1. SnSSe (space group Cm), atomically thin sheet, 2-layer slab: PBE+D3(BJ) cleaving energy 0.3 J/m²
2. CuI (space group P3m1), sheet, 1 layer: PET-OMAD-S+D3(BJ) (machine-learned potential) cleaving energy 0.5 J/m²